Simulation summary

| crystal | space group | functional | remark | result |
|---|---|---|---|---|
| MgCdAgInS4 | No. 8 | r2SCAN | - | Hill shear modulus 16.49 GPa; polycrystalline Young's modulus (Hill) 45.13 GPa; ΔE_mix vs. Cm Mg2AgInS4 and Cm Cd2AgInS4 -0.685 meV atom⁻¹; Poisson's ratio νH in the Hill approximation 0.368; longitudinal sound speed in the polycrystalline material 4.354 km s⁻¹; polycrystalline transverse sound velocity 1.988 km s⁻¹ |
| Sc4GeO8 | C2/m | PBEsol | - | Hill shear modulus 55.73 GPa; polycrystalline Young's modulus (Hill) 146.5 GPa; Poisson's ratio νH in the Hill approximation 0.314; longitudinal sound speed in the polycrystalline material 7.081 km s⁻¹; polycrystalline transverse sound velocity 3.684 km s⁻¹ |
| Ni3AuZn2 | No. 123 | PET-OMat-S (machine-learned potential) | - | Hill shear modulus 33.24 GPa; polycrystalline Young's modulus (Hill) 92.97 GPa; c11 154.2 GPa; c12 151.7 GPa; c13 148.6 GPa; c33 170.6 GPa |
| Sn6Se3S2 | C2/m | PET-OMAD-S (machine-learned potential) | - | Hill shear modulus 13.53 GPa; polycrystalline Young's modulus (Hill) 36.69 GPa; highest phonon frequency at q = 0 for the cell used in the calculation 215.4 cm^-1; Poisson's ratio νH in the Hill approximation 0.356; longitudinal sound speed in the polycrystalline material 3.151 km s⁻¹; polycrystalline transverse sound velocity 1.489 km s⁻¹ |
| Y4NiPd3Si2 | No. 8 | PET-OMat-S (machine-learned potential) | - | Hill shear modulus 31.00 GPa; polycrystalline Young's modulus (Hill) 84.42 GPa; highest phonon frequency at q = 0 for the cell used in the calculation 322.4 cm^-1; ΔE_mix vs. Immm Y2Ni2Si and Immm Y2Pd2Si 1.185 meV atom⁻¹; Poisson's ratio νH in the Hill approximation 0.362; longitudinal sound speed in the polycrystalline material 4.644 km s⁻¹ |
| Cu4MnNiGe2S8 | No. 38 | MACE-MPA-0 (machine-learned potential) | - | Hill shear modulus 26.75 GPa; polycrystalline Young's modulus (Hill) 71.55 GPa; highest phonon frequency at q = 0 for the cell used in the calculation 331.1 cm^-1; ΔE_mix vs. I-42m Cu2MnGeS4 and I-42m Cu2NiGeS4 3.600 meV atom⁻¹; Poisson's ratio νH in the Hill approximation 0.338; longitudinal sound speed in the polycrystalline material 5.043 km s⁻¹ |
| Y3LuS4Te2 | C2 | PBEsol | doubtful: it relaxed to a cell whose proportions differ from the given one's by over 8% | Hill shear modulus 24.31 GPa; polycrystalline Young's modulus (Hill) 62.70 GPa; highest phonon frequency at q = 0 for the cell used in the calculation 321.1 cm^-1; ΔE_mix vs. Immm Lu2S2Te and Immm Y2S2Te 1.064 meV atom⁻¹; Poisson's ratio νH in the Hill approximation 0.290; longitudinal sound speed in the polycrystalline material 4.144 km s⁻¹ |
| FeAlO4 | I41md | PET-OMat-S (machine-learned potential) | not the ground state | Hill shear modulus 54.88 GPa; polycrystalline Young's modulus (Hill) 145.8 GPa; c11 257.1 GPa; c12 41.08 GPa; c13 93.78 GPa; c33 331.3 GPa |
| Hf2ZrNbN4 | No. 166 | PET-OMat-S (machine-learned potential) | - | Hill shear modulus 131.9 GPa; polycrystalline Young's modulus (Hill) 336.9 GPa; c11 423.1 GPa; c12 159.1 GPa; c13 185.3 GPa; c33 364.0 GPa |
| NbCo3 | No. 59 | MACE-MPA-0 (machine-learned potential) | - | Hill shear modulus 81.20 GPa; polycrystalline Young's modulus (Hill) 216.8 GPa; Poisson's ratio νH in the Hill approximation 0.335; longitudinal sound speed in the polycrystalline material 6.002 km s⁻¹; polycrystalline transverse sound velocity 2.989 km s⁻¹; θD^el 432.4 K |
| Rb2Hg3Sn2S8 | No. 2 | r2SCAN | - | Hill shear modulus 5.97 GPa; polycrystalline Young's modulus (Hill) 15.91 GPa; Poisson's ratio νH in the Hill approximation 0.331; longitudinal sound speed in the polycrystalline material 2.230 km s⁻¹; polycrystalline transverse sound velocity 1.120 km s⁻¹; θD^el 121.1 K |
| ordered In0.75Ga0.25Te0.75Se0.25 | No. 8 | PET-OMat-S (machine-learned potential) | - | Hill shear modulus 10.68 GPa; polycrystalline Young's modulus (Hill) 26.86 GPa; Poisson's ratio νH in the Hill approximation 0.258 |